Simulation summary

Compound & Space group & Method & Result \\
\hline
Y$_2$NiPdAl$_4$ & Amm2 & r2SCAN meta-GGA & Drude plasma energy ħΩ_p 3.78 eV; r.m.s. Fermi speed 5.13 ×10⁵ m/s; resistivity–mean free path product (ρλ) 18.9 ×10⁻¹⁶ Ω m²; smallest intraband plasma frequency 2.70 eV; highest plasma frequency ω$_p$ in any direction 4.72 eV; resistivity–mean free path product along the best axis 12.3 ×10⁻¹⁶ Ω m² \\
Pd8CuAu3 & P1 & r2SCAN meta-GGA & Drude plasma energy ħΩ_p 4.38 eV; r.m.s. Fermi speed 3.25 ×10⁵ m/s; resistivity–mean free path product (ρλ) 11.4 ×10⁻¹⁶ Ω m²; smallest intraband plasma frequency 3.98 eV; highest plasma frequency ω$_p$ in any direction 4.84 eV; resistivity–mean free path product along the best axis 9.65 ×10⁻¹⁶ Ω m² \\
Ba$_2$Pt$_3$AgZn$_4$ & P$\bar{4}$m2 & r2SCAN meta-GGA & Drude plasma energy ħΩ_p 3.89 eV; r.m.s. Fermi speed 5.88 ×10⁵ m/s; resistivity–mean free path product (ρλ) 20.9 ×10⁻¹⁶ Ω m²; smallest intraband plasma frequency 2.92 eV; highest plasma frequency ω$_p$ in any direction 4.30 eV; resistivity–mean free path product along the best axis 17.4 ×10⁻¹⁶ Ω m² \\
Ni$_3$IrZn & P2$_1$/c & r2SCAN meta-GGA & Drude plasma energy ħΩ_p 2.92 eV; r.m.s. Fermi speed 2.25 ×10⁵ m/s; resistivity–mean free path product (ρλ) 15.0 ×10⁻¹⁶ Ω m²; smallest intraband plasma frequency 2.74 eV; highest plasma frequency ω$_p$ in any direction 3.21 eV; resistivity–mean free path product along the best axis 14.0 ×10⁻¹⁶ Ω m² \\
La$_2$Pd$_4$AgP$_3$ & P$\bar{4}$m2 & r2SCAN meta-GGA & Drude plasma energy ħΩ_p 3.43 eV; r.m.s. Fermi speed 4.49 ×10⁵ m/s; resistivity–mean free path product (ρλ) 20.0 ×10⁻¹⁶ Ω m²; smallest intraband plasma frequency 2.38 eV; highest plasma frequency ω$_p$ in any direction 3.85 eV; resistivity–mean free path product along the best axis 16.4 ×10⁻¹⁶ Ω m² \\
La$_3$IrAg & P$\bar{1}$ & r2SCAN meta-GGA & Drude plasma energy ħΩ_p 2.40 eV; r.m.s. Fermi speed 2.73 ×10⁵ m/s; resistivity–mean free path product (ρλ) 25.0 ×10⁻¹⁶ Ω m²; smallest intraband plasma frequency 2.25 eV; highest plasma frequency ω$_p$ in any direction 2.57 eV; resistivity–mean free path product along the best axis 22.4 ×10⁻¹⁶ Ω m² \\
Y$_3$Mg$_3$RhPtCu & P$\bar{6}$ & r2SCAN meta-GGA & Drude plasma energy ħΩ_p 3.24 eV; r.m.s. Fermi speed 3.20 ×10⁵ m/s; resistivity–mean free path product (ρλ) 18.5 ×10⁻¹⁶ Ω m²; smallest intraband plasma frequency 2.56 eV; highest plasma frequency ω$_p$ in any direction 4.29 eV; resistivity–mean free path product along the best axis 10.2 ×10⁻¹⁶ Ω m² \\
delta-Cu$_7$In$_3$ & - & r2SCAN meta-GGA & Drude plasma energy ħΩ_p 4.79 eV; r.m.s. Fermi speed 7.47 ×10⁵ m/s; resistivity–mean free path product (ρλ) 17.2 ×10⁻¹⁶ Ω m²; smallest intraband plasma frequency 4.29 eV; highest plasma frequency ω$_p$ in any direction 5.17 eV; resistivity–mean free path product along the best axis 15.3 ×10⁻¹⁶ Ω m² \\
Pt$_2$NiSn & P4/mmm & r2SCAN meta-GGA & Drude plasma energy ħΩ_p 2.00 eV; r.m.s. Fermi speed 3.08 ×10⁵ m/s; resistivity–mean free path product (ρλ) 42.7 ×10⁻¹⁶ Ω m²; smallest intraband plasma frequency 1.77 eV; highest plasma frequency ω$_p$ in any direction 2.10 eV; resistivity–mean free path product along the best axis 35.4 ×10⁻¹⁶ Ω m² \\
CdSnBi$_2$ & I$\bar{4}$2d & r2SCAN+rVV10 & Drude plasma energy ħΩ_p 0.57 eV; r.m.s. Fermi speed 3.47 ×10⁵ m/s; resistivity–mean free path product (ρλ) 575 ×10⁻¹⁶ Ω m² \\
LaSiAs$_3$ & Pbca & r2SCAN meta-GGA & Drude plasma energy ħΩ_p 3.91 eV; r.m.s. Fermi speed 7.61 ×10⁵ m/s; resistivity–mean free path product (ρλ) 30.4 ×10⁻¹⁶ Ω m²; smallest intraband plasma frequency 0.71 eV; highest plasma frequency ω$_p$ in any direction 4.78 eV; resistivity–mean free path product along the best axis 20.6 ×10⁻¹⁶ Ω m² \\
Ni$_5$PdGa$_2$ & Pbam & r2SCAN meta-GGA & Drude plasma energy ħΩ_p 3.92 eV; r.m.s. Fermi speed 3.62 ×10⁵ m/s; resistivity–mean free path product (ρλ) 13.5 ×10⁻¹⁶ Ω m²; smallest intraband plasma frequency 3.79 eV; highest plasma frequency ω$_p$ in any direction 4.13 eV; resistivity–mean free path product along the best axis 12.0 ×10⁻¹⁶ Ω m² \\